| Formula | Symmetry | System | Theory | Seebeck coefficient α for a doping density of 1e+18/cm³ at 300 K [μV/K] | Seebeck coefficient α for a doping density of 1e+19/cm³ at 300 K [μV/K] | Seebeck coefficient α for a doping density of 1e+20/cm³ at 300 K [μV/K] | Seebeck coefficient α for a doping density of 1e+21/cm³ at 300 K [μV/K] |
|---|---|---|---|---|---|---|---|
| RbBiF6 | R-3 | electrons | r2SCAN with spin–orbit coupling | -516 | -320 | -142 | -37 |
| CsIO3 | R3m | electrons | r2SCAN with spin–orbit coupling | -451 | -256 | -91 | -34 |